Calculated properties

Task: estimate the RPA@r²SCAN result for PbHgSe$_{2}$ in R$\bar{3}$m.
Answer: E$_{form}$ -0.3 eV per atom

Task: estimate the HSE result for Sr2UZnO6 in Fm-3m.
Answer: E$_{form}$ -2.8 eV per atom

Task: estimate the SevenNet-0+D3(BJ) (machine-learned potential) result for SrGdF5 in P4/mmm.
Answer: E$_{form}$ -4.0 eV per atom

Q: What does optB88-vdW give for Ba$_{2}$LiAg$_{3}$Sn$_{4}$ in P$\bar{4}$m2 (remark: doubtful: it includes the strain energy of another functional's geometry)?
A: The E$_{form}$ is -0.4 eV per atom.

Q: What does PET-OMat-S (machine-learned potential) give for HfZrTa$_{4}$Mo$_{2}$C$_{6}$ in Pm?
A: The E$_{form}$ is -0.5 eV per atom.

Task: estimate the r²SCAN result for ZrFeRhTl in F-43m.
Answer: E$_{form}$ -0.1 eV per atom

Q: What does RPA@r²SCAN give for SrCa2NP in P4/mmm?
A: The E$_{form}$ is -1.0 eV per atom.

Q: What does r²SCAN give for hexagonal UPd2Sn3 in #191 (remark: not the ground state)?
A: The E$_{form}$ is -0.2 eV per atom.

Task: estimate the PBEsol+D3(BJ) result for C$_{4}$H$_{6}$N$_{6}$S$_{3}$ in C2/c (remark: doubtful: it includes the strain energy of another functional's geometry).
Answer: E$_{form}$ -0.2 eV per atom

Q: What does RPA@PBEsol give for MnSnS$_{4}$ in P2/m (ferromagnetic) (remark: doubtful: it includes the strain energy of another functional's geometry)?
A: The E$_{form}$ is -0.6 eV per atom.

Task: estimate the GGA-PBEsol result for InTlF6 in R-3.
Answer: E$_{form}$ -2.1 eV per atom

Q: What does LDA give for orthorhombic Ru2PtAgAl6 in #38 (remark: doubtful: it includes the strain energy of another functional's geometry)?
A: The E$_{form}$ is -0.6 eV per atom.

Q: What does GGA-PBEsol give for Ag3Sn in P63/mmc?
A: The E$_{form}$ is 0.0 eV per atom.
In the lab, Ag3Sn (Pmmn) shows a formation enthalpy of -16.8 kJ/mol, or -0.0435 eV/atom (298 K).

Q: What does HSE give for Zr$_{2}$In$_{2}$C in R$\bar{3}$m (remark: doubtful: it includes the strain energy of another functional's geometry)?
A: The E$_{form}$ is -0.7 eV per atom.

Q: What does LDA give for MgTi2Pt9 in P4/mmm (remark: doubtful: it includes the strain energy of another functional's geometry)?
A: The E$_{form}$ is -0.9 eV per atom.

Q: What does PET-MAD-S 1.6 (machine-learned potential) give for K$_{2}$TeBr$_{6}$ in I4/m?
A: The E$_{form}$ is -1.3 eV per atom.

Task: estimate the PET-OMat-S (machine-learned potential) result for Pt$_{5}$TiGe$_{3}$ in Amm2.
Answer: E$_{form}$ -0.5 eV per atom

Task: estimate the MS-PBEl result for Al$_{2}$Te$_{2}$ClBr in Cm (remark: doubtful: it includes the strain energy of another functional's geometry).
Answer: E$_{form}$ -0.9 eV per atom

Task: estimate the LDA result for NbMo$_{3}$S$_{2}$Se$_{6}$ in P$\bar{6}$m2 (remark: doubtful: it includes the strain energy of another functional's geometry).
Answer: E$_{form}$ -0.8 eV per atom

Task: estimate the AM05 result for V$_{3}$Zn in Pm$\bar{3}$m.
Answer: E$_{form}$ 0.1 eV per atom

Task: estimate the GGA-PBEsol result for Pt$_{4}$CoCu$_{5}$ in C2/m.
Answer: E$_{form}$ -0.1 eV per atom

Task: estimate the RPA@r²SCAN result for PtCu in Pmmn.
Answer: E$_{form}$ -0.1 eV per atom

Task: estimate the vdW-DF-cx result for C$_{2}$H$_{3}$HgClN in P2$_{1}$/m (remark: doubtful: it includes the strain energy of another functional's geometry).
Answer: E$_{form}$ 0.0 eV per atom

Task: estimate the OFR2 result for Fe$_{5}$PbAl$_{4}$ in P4/mmm (remark: doubtful: it includes the strain energy of another functional's geometry).
Answer: E$_{form}$ 0.0 eV per atom